DFT results

| crystal | symmetry | system | theory | remark | result | observed |
|---|---|---|---|---|---|---|
| zinc-blende ZnS | - | - | DFT (PBE) | doubtful: the k-mesh, or the interpolation on it, may be too coarse | formation energy from the elements -0.8 eV/atom | formation enthalpy -205 kJ/mol (sphalerite) |
| trigonal AlSc₂Ga₃PN₅ | P3 | - | DFT (PBEsol) | - | effective mass of electrons 0.44 m_0 | - |
| hexagonal Fe₇Ge₄ | P6̄m2 | -0.5% isotropic strain within the (112̄0) plane | CHGNet 0.3.0 (machine-learned potential) | - | volume 13 A^3/atom | - |
| rhombohedral AlInMg₃O₆ | R3m | - | DFT (PBEsol) | - | formation energy from the elements -2.3 eV/atom | - |